compound & case & theory & remark & average interatomic distance in the bonds that stretch [Å] \\
\hline
OH-terminated α-cristobalite SiO$_2$(101) with 4.9 single Si-OH groups per nm² & band of the O-H stretch of OH bonded to Si (one mode per cell) at the reacting site after the step O-SiH2I* + H2O → O-SiH2(OH)* + HI (earlier: SiH2I2 binds at O-H and loses I as HI), 1.6 nm² cell & rev-vdW-DF2 & the product may have lower forms & 0.976 \\
H-covered Si(001)-2×1 & band of the Si-H stretch of SiH2 bonded to two Si (the higher in wavenumber of 2 such; one mode per cell) at the reacting site before the step H* + H* → H2(g) (with both atoms from the first of two neighbouring top atoms that aren't dimerised (SiH-H and GeH-H); each site atom also has an outer H), 2.4 nm² cell & DFT-PBEsol & - & 1.502 \\